DFT results

According to r2SCAN + Boltzmann transport with a constant mean free path, B2 LuZn [Pm3̄m] (DFT-r2SCAN optimised crystal structure) (remark: not checked against measurements) has a three-axis average of the transverse orbital MR at a field-mean free path product of 100 T nm of 1.4 %, a three-axis average of the transverse orbital MR at a field-mean free path product of 1000 T nm of 23 %, a longitudinal orbital magnetoresistance Δρ/ρ at Bℓ = 100 T nm, averaged over three axes of 0.33 % and a longitudinal orbital magnetoresistance Δρ/ρ at Bℓ = 1000 T nm, averaged over three axes of 6.2 %.
According to PBEsol + Boltzmann transport with a constant mean free path, monoclinic ScRe₂O₆ [P2₁/c] (r2SCAN-optimized geometry with lattice parameters b < c < a) (remark: not checked against measurements) has a three-axis average of the transverse orbital MR at a field-mean free path product of 100 T nm of 1.5 %, a three-axis average of the transverse orbital MR at a field-mean free path product of 1000 T nm of 53 %, a longitudinal orbital magnetoresistance Δρ/ρ at Bℓ = 100 T nm, averaged over three axes of 0.84 % and a longitudinal orbital magnetoresistance Δρ/ρ at Bℓ = 1000 T nm, averaged over three axes of 22 %.
At the HSE06 + Boltzmann transport with a constant mean free path level, rhombohedral Li₅Tl₂ [R3̄m] (DFT-r2SCAN optimised crystal structure) (remark: not checked against measurements) shows a three-axis average of the transverse orbital MR at a field-mean free path product of 100 T nm of 1.3 %, a three-axis average of the transverse orbital MR at a field-mean free path product of 1000 T nm of 38 %, a longitudinal orbital magnetoresistance Δρ/ρ at Bℓ = 100 T nm, averaged over three axes of 0.51 % and a longitudinal orbital magnetoresistance Δρ/ρ at Bℓ = 1000 T nm, averaged over three axes of 16 %.
According to PBEsol + Boltzmann transport with a constant mean free path, Pd8In2Se [P4/mmm] (r2SCAN structure) (remark: not checked against measurements) has a three-axis average of the transverse orbital MR at a field-mean free path product of 100 T nm of 1.6 %, a three-axis average of the transverse orbital MR at a field-mean free path product of 1000 T nm of 41 %, a longitudinal orbital magnetoresistance Δρ/ρ at Bℓ = 100 T nm, averaged over three axes of 0.70 % and a longitudinal orbital magnetoresistance Δρ/ρ at Bℓ = 1000 T nm, averaged over three axes of 17 %.
At the r2SCAN + Boltzmann transport with a constant mean free path level, B1 hafnium monocarbide (DFT-r2SCAN optimised crystal structure) (remark: not checked against measurements) shows a three-axis average of the transverse orbital MR at a field-mean free path product of 100 T nm of 1.3 %, a three-axis average of the transverse orbital MR at a field-mean free path product of 1000 T nm of 57 %, a longitudinal orbital magnetoresistance Δρ/ρ at Bℓ = 100 T nm, averaged over three axes of 0.10 % and a longitudinal orbital magnetoresistance Δρ/ρ at Bℓ = 1000 T nm, averaged over three axes of 2.0 %.
According to PBEsol + Boltzmann transport with a constant mean free path, B2 TiRu (DFT-r2SCAN optimised crystal structure) (remark: not checked against measurements) has a three-axis average of the transverse orbital MR at a field-mean free path product of 100 T nm of 0.48 %, a three-axis average of the transverse orbital MR at a field-mean free path product of 1000 T nm of 30 %, a longitudinal orbital magnetoresistance Δρ/ρ at Bℓ = 100 T nm, averaged over three axes of 0.030 % and a longitudinal orbital magnetoresistance Δρ/ρ at Bℓ = 1000 T nm, averaged over three axes of 0.69 %.
According to HSE06 + Boltzmann transport with a constant mean free path, MoP4 [C2/c] (r2SCAN structure, axes a < c < b) (remark: not checked against measurements; its Fermi surface is small, so slight doping could change this greatly; this method found a gap on its coarse mesh, which may be false) has a three-axis average of the transverse orbital MR at a field-mean free path product of 100 T nm of 6.9 %, a three-axis average of the transverse orbital MR at a field-mean free path product of 1000 T nm of 350 %, a longitudinal orbital magnetoresistance Δρ/ρ at Bℓ = 100 T nm, averaged over three axes of 0.65 % and a longitudinal orbital magnetoresistance Δρ/ρ at Bℓ = 1000 T nm, averaged over three axes of 3.2 %.
At the LAK + Boltzmann transport with a constant mean free path level, rhombohedral Li₂Si [R3̄m] (DFT-r2SCAN optimised crystal structure) (remark: not checked against measurements) shows a three-axis average of the transverse orbital MR at a field-mean free path product of 100 T nm of 0.24 %, a three-axis average of the transverse orbital MR at a field-mean free path product of 1000 T nm of 18 %, a longitudinal orbital magnetoresistance Δρ/ρ at Bℓ = 100 T nm, averaged over three axes of 0.18 % and a longitudinal orbital magnetoresistance Δρ/ρ at Bℓ = 1000 T nm, averaged over three axes of 12 %.
According to HSE06 + Boltzmann transport with a constant mean free path, full-Heusler Ni₂TiSn (DFT-r2SCAN optimised crystal structure) (remark: not checked against measurements; the lattice has imaginary phonons at 295 K in one or more functionals) has a three-axis average of the transverse orbital MR at a field-mean free path product of 100 T nm of 0.62 %, a three-axis average of the transverse orbital MR at a field-mean free path product of 1000 T nm of 40 %, a longitudinal orbital magnetoresistance Δρ/ρ at Bℓ = 100 T nm, averaged over three axes of 0.15 % and a longitudinal orbital magnetoresistance Δρ/ρ at Bℓ = 1000 T nm, averaged over three axes of 2.2 %.
At the r2SCAN + Boltzmann transport with a constant mean free path level, orthorhombic TiRuSi [Ima2] (r²SCAN geometry, c < a < b setting) (remark: not checked against measurements) shows a three-axis average of the transverse orbital MR at a field-mean free path product of 100 T nm of 1.7 %, a three-axis average of the transverse orbital MR at a field-mean free path product of 1000 T nm of 40 %, a longitudinal orbital magnetoresistance Δρ/ρ at Bℓ = 100 T nm, averaged over three axes of 0.63 % and a longitudinal orbital magnetoresistance Δρ/ρ at Bℓ = 1000 T nm, averaged over three axes of 13 %.
At the r2SCAN + spin-orbit coupling + Boltzmann transport with a constant mean free path level, Pt5P2 [C2/c] (r2SCAN structure, axes b < c < a) (remark: not checked against measurements) shows a three-axis average of the transverse orbital MR at a field-mean free path product of 100 T nm of 3.5 %, a three-axis average of the transverse orbital MR at a field-mean free path product of 1000 T nm of 89 %, a longitudinal orbital magnetoresistance Δρ/ρ at Bℓ = 100 T nm, averaged over three axes of 1.5 % and a longitudinal orbital magnetoresistance Δρ/ρ at Bℓ = 1000 T nm, averaged over three axes of 32 %.
According to PBEsol + Boltzmann transport with a constant mean free path, hexagonal LaNiSb [P6₃/mmc] (DFT-r2SCAN optimised crystal structure) (remark: not checked against measurements) has a three-axis average of the transverse orbital MR at a field-mean free path product of 100 T nm of 1.4 %, a three-axis average of the transverse orbital MR at a field-mean free path product of 1000 T nm of 49 %, a longitudinal orbital magnetoresistance Δρ/ρ at Bℓ = 100 T nm, averaged over three axes of 0.069 % and a longitudinal orbital magnetoresistance Δρ/ρ at Bℓ = 1000 T nm, averaged over three axes of 1.1 %.
At the r2SCAN + spin-orbit coupling + Boltzmann transport with a constant mean free path level, monoclinic Zr₂NiP [P2₁/m] (r2SCAN-relaxed structure, b < a < c) (remark: not checked against measurements) shows a three-axis average of the transverse orbital MR at a field-mean free path product of 100 T nm of 1.6 %, a three-axis average of the transverse orbital MR at a field-mean free path product of 1000 T nm of 39 %, a longitudinal orbital magnetoresistance Δρ/ρ at Bℓ = 100 T nm, averaged over three axes of 0.59 % and a longitudinal orbital magnetoresistance Δρ/ρ at Bℓ = 1000 T nm, averaged over three axes of 14 %.
At the r2SCAN + spin-orbit coupling + Boltzmann transport with a constant mean free path level, Ni3Sn-type MoRh₃ (DFT-r2SCAN optimised crystal structure) (remark: not checked against measurements) shows a three-axis average of the transverse orbital MR at a field-mean free path product of 100 T nm of 1.2 %, a three-axis average of the transverse orbital MR at a field-mean free path product of 1000 T nm of 37 %, a longitudinal orbital magnetoresistance Δρ/ρ at Bℓ = 100 T nm, averaged over three axes of 0.30 % and a longitudinal orbital magnetoresistance Δρ/ρ at Bℓ = 1000 T nm, averaged over three axes of 6.1 %.
According to r2SCAN + spin-orbit coupling + Boltzmann transport with a constant mean free path, fluorite-type AuGa₂ (DFT-r2SCAN optimised crystal structure) (remark: not checked against measurements) has a three-axis average of the transverse orbital MR at a field-mean free path product of 100 T nm of 0.85 %, a three-axis average of the transverse orbital MR at a field-mean free path product of 1000 T nm of 23 %, a longitudinal orbital magnetoresistance Δρ/ρ at Bℓ = 100 T nm, averaged over three axes of 0.51 % and a longitudinal orbital magnetoresistance Δρ/ρ at Bℓ = 1000 T nm, averaged over three axes of 17 %.
At the HSE06 + Boltzmann transport with a constant mean free path level, orthorhombic zirconium diphosphide [Pnma] (r2SCAN-relaxed structure, b < a < c) (remark: not checked against measurements) shows a three-axis average of the transverse orbital MR at a field-mean free path product of 100 T nm of 2.1 %, a three-axis average of the transverse orbital MR at a field-mean free path product of 1000 T nm of 82 %, a longitudinal orbital magnetoresistance Δρ/ρ at Bℓ = 100 T nm, averaged over three axes of 0.86 % and a longitudinal orbital magnetoresistance Δρ/ρ at Bℓ = 1000 T nm, averaged over three axes of 22 %.
At the HSE06 + Boltzmann transport with a constant mean free path level, hexagonal SnNb₃S₆ [P6₃22] (DFT-r2SCAN optimised crystal structure) (remark: not checked against measurements) shows a three-axis average of the transverse orbital MR at a field-mean free path product of 100 T nm of 0.76 %, a three-axis average of the transverse orbital MR at a field-mean free path product of 1000 T nm of 38 %, a longitudinal orbital magnetoresistance Δρ/ρ at Bℓ = 100 T nm, averaged over three axes of 0.022 % and a longitudinal orbital magnetoresistance Δρ/ρ at Bℓ = 1000 T nm, averaged over three axes of 0.23 %.
According to r2SCAN + spin-orbit coupling + Boltzmann transport with a constant mean free path, orthorhombic Rh₄Pb₅ [Fmmm] (r2SCAN-relaxed structure, a < b < c) (remark: not checked against measurements) has a three-axis average of the transverse orbital MR at a field-mean free path product of 100 T nm of 3.4 %, a three-axis average of the transverse orbital MR at a field-mean free path product of 1000 T nm of 74 %, a longitudinal orbital magnetoresistance Δρ/ρ at Bℓ = 100 T nm, averaged over three axes of 1.5 % and a longitudinal orbital magnetoresistance Δρ/ρ at Bℓ = 1000 T nm, averaged over three axes of 21 %.
According to LAK + Boltzmann transport with a constant mean free path, orthorhombic Zr₂CuSi₄ [Cmcm] (r²SCAN geometry, c < a < b setting) (remark: not checked against measurements) has a three-axis average of the transverse orbital MR at a field-mean free path product of 100 T nm of 3.2 %, a three-axis average of the transverse orbital MR at a field-mean free path product of 1000 T nm of 82 %, a longitudinal orbital magnetoresistance Δρ/ρ at Bℓ = 100 T nm, averaged over three axes of 1.3 % and a longitudinal orbital magnetoresistance Δρ/ρ at Bℓ = 1000 T nm, averaged over three axes of 18 %.
At the r2SCAN + spin-orbit coupling + Boltzmann transport with a constant mean free path level, rhombohedral Y₂Zn₁₇ [R3̄m] (DFT-r2SCAN optimised crystal structure) (remark: not checked against measurements) shows a three-axis average of the transverse orbital MR at a field-mean free path product of 100 T nm of 4.4 %, a three-axis average of the transverse orbital MR at a field-mean free path product of 1000 T nm of 97 %, a longitudinal orbital magnetoresistance Δρ/ρ at Bℓ = 100 T nm, averaged over three axes of 2.4 % and a longitudinal orbital magnetoresistance Δρ/ρ at Bℓ = 1000 T nm, averaged over three axes of 31 %.
According to LAK + Boltzmann transport with a constant mean free path, CoPtO2 [R-3m] (r2SCAN structure) (remark: not checked against measurements) has a three-axis average of the transverse orbital MR at a field-mean free path product of 100 T nm of 0.21 %, a three-axis average of the transverse orbital MR at a field-mean free path product of 1000 T nm of 14 %, a longitudinal orbital magnetoresistance Δρ/ρ at Bℓ = 100 T nm, averaged over three axes of 0.022 % and a longitudinal orbital magnetoresistance Δρ/ρ at Bℓ = 1000 T nm, averaged over three axes of 0.30 %.
According to r2SCAN + spin-orbit coupling + Boltzmann transport with a constant mean free path, HfSb2 [P4/nmm] (r2SCAN structure) (remark: not checked against measurements) has a three-axis average of the transverse orbital MR at a field-mean free path product of 100 T nm of 1.3 %, a three-axis average of the transverse orbital MR at a field-mean free path product of 1000 T nm of 45 %, a longitudinal orbital magnetoresistance Δρ/ρ at Bℓ = 100 T nm, averaged over three axes of 0.55 % and a longitudinal orbital magnetoresistance Δρ/ρ at Bℓ = 1000 T nm, averaged over three axes of 9.8 %.
According to LAK + Boltzmann transport with a constant mean free path, tetragonal PdBe₁₂ [I4/mmm] (DFT-r2SCAN optimised crystal structure) (remark: not checked against measurements) has a three-axis average of the transverse orbital MR at a field-mean free path product of 100 T nm of 1.5 %, a three-axis average of the transverse orbital MR at a field-mean free path product of 1000 T nm of 46 %, a longitudinal orbital magnetoresistance Δρ/ρ at Bℓ = 100 T nm, averaged over three axes of 0.37 % and a longitudinal orbital magnetoresistance Δρ/ρ at Bℓ = 1000 T nm, averaged over three axes of 7.8 %.
According to LAK + Boltzmann transport with a constant mean free path, Mg2Rh5GeB2 [P4/mbm] (r2SCAN structure) (remark: not checked against measurements) has a three-axis average of the transverse orbital MR at a field-mean free path product of 100 T nm of 4.6 %, a three-axis average of the transverse orbital MR at a field-mean free path product of 1000 T nm of 91 %, a longitudinal orbital magnetoresistance Δρ/ρ at Bℓ = 100 T nm, averaged over three axes of 2.2 % and a longitudinal orbital magnetoresistance Δρ/ρ at Bℓ = 1000 T nm, averaged over three axes of 41 %.